r2SCAN+rVV10 run on gallium iodide GaI (space group I4/mmm, tetragonal) finished: nearest-neighbour Ga–I distance = 3.00 Å
r²SCAN run on VFe3Si2 (space group P-3m1) finished: formation energy from the elements = -0.32 eV/atom
r²SCAN run on Bi2SeO10Te2 (space group C2/c, monoclinic) finished: elastic tensor component C46 = -8.8 GPa
r²SCAN run on V6Ge2B (space group P-62m, hexagonal) finished: mean atoms-in-molecules (AIM) basin volume for V = 11.0 Å³, mean atoms-in-molecules (AIM) basin volume for Ge = 18.9 Å³, mean atoms-in-molecules (AIM) basin volume for B = 11.1 Å³
r2SCAN+rVV10 run on lanthanum ruthenium telluride La5RuTe4 (space group I4/m, tetragonal) finished: elastic tensor component C11 = 111 GPa, elastic tensor component C12 = 34.5 GPa, elastic tensor component C13 = 16.6 GPa, elastic tensor component C33 = 119 GPa, elastic tensor component C44 = 18.1 GPa, elastic tensor component C66 = 30.2 GPa
r²SCAN run on Al2ZnCuIr2Zr3 (space group Amm2, orthorhombic) (remark: metallic, and in good metals electrons carry most of the heat) finished: Pugh's ductility index (B/G) = 2.55, longitudinal sound velocity = 5.13 km/s, transverse speed of sound = 2.60 km/s, mean sound speed = 2.92 km/s, ΘD = 338 K, glass limit of κ_lat = 0.87 W/(m·K)
r²SCAN run on intermetallic Sr5Ir2Zn5 (space group C2/m, monoclinic) finished: D(EF) = 0.49 per eV per atom
r²SCAN run on intermetallic VFe3Co (space group P21/m, monoclinic) finished: partial DOS of V 3d states at EF per eV and V atom = 0.66, partial DOS of Fe 3d states at EF per eV and Fe atom = 0.34, partial DOS of Co 3d states at EF per eV and Co atom = 0.24
r²SCAN run on calcium tin sulfide CaSn2S3 (space group I4/mmm, tetragonal) finished: slope of Eg versus pressure = -61.2 meV/GPa, calculated band gap volume deformation potential = 3.55 eV, calculated V(∂Eg^dir/∂V) = 4.07 eV, bulk modulus = 58.0 GPa
r²SCAN run on Sc6CS3 (space group P21/c, monoclinic) finished: nearest-neighbour Sc–C distance = 2.23 Å, nearest-neighbour Sc–S distance = 2.55 Å
r²SCAN run on Na3PO2S2 (space group Pbca, orthorhombic) finished: electron density-of-states effective mass = 0.50 m₀, NC (300 K) = 8.9e+18 per cm³, ΔE to next CB = 0.35 eV, mh* = 10 m₀, density of states effective mass of holes = 9.4 m₀, VB effective density of states at 300 K = 7.2e+20 per cm³
r2SCAN+U+rVV10 run on vanadium iodide VI3 (space group C2/c, monoclinic) finished: m*h,b = 1.1 m₀, hole effective mass along a* = 1.2 m₀, mh* along c = 1.4 m₀